r2SCAN+rVV10 gives ZrTiC (space group #59) (remark: doubtful: it includes the strain energy of another functional's geometry) an E_form of -0.73 eV per atom. r²SCAN predicts that TaRu2RhAl2 (space group #99) has an E_form of -0.78 eV per atom. r²SCAN predicts that TiV2Sb (space group P42/mmc) has an E_form of -0.29 eV per atom. SOGGA predicts that WRhCu4 (space group F-43m) has an E_form of 0.12 eV per atom. HSE predicts that TaNbAsP (space group Pc) has an E_form of -0.96 eV per atom. HSE gives Ba2Au3 (space group #166) an E_form of -0.69 eV per atom. AM05 gives Cd4HgSeTe4 (space group #160) (remark: doubtful: it includes the strain energy of another functional's geometry) an E_form of -0.35 eV per atom. PET-OMAD-S (machine-learned potential) predicts that Ga3BP4 (space group #8) has an E_form of -0.26 eV per atom. optB88-vdW gives Cs3Ta2BiO9 (space group #164) (remark: doubtful: it includes the strain energy of another functional's geometry) an E_form of -2.23 eV per atom. MACE-MPA-0 (machine-learned potential) gives WPtMo2S8 (space group P-6m2) (remark: doubtful: it includes the strain energy of another functional's geometry) an E_form of -0.59 eV per atom. MS2 predicts that Nb2Al3 (space group #43) (remark: doubtful: it includes the strain energy of another functional's geometry) has an E_form of -0.34 eV per atom. r²SCAN predicts that CuSnPTe (space group #160) has an E_form of -0.12 eV per atom. r²SCAN gives VPd (space group P4/mmm) an E_form of -0.19 eV per atom. r²SCAN predicts that HfNiGe (space group P63mc) has an E_form of -0.77 eV per atom. SCAN predicts that KRb3Mg4Bi4 (space group I4mm) has an E_form of -0.56 eV per atom. MACE-MPA-0 (machine-learned potential) predicts that Ca2IrH5 (space group #107) has an E_form of -0.67 eV per atom.